Simulation summary

NaLaAlTaO6 (space group F-43m) by GGA-PBEsol (remark: doubtful) => directional harmonic mean hole mass ⟨1/m$_{h}$*⟩⁻¹ 1.338 m_0
WMoS$_{4}$ (space group Pm), under biaxial strain of +0.5% in the (001) plane by DFT-LDA => directional harmonic mean hole mass ⟨1/m$_{h}$*⟩⁻¹ 0.627 m_0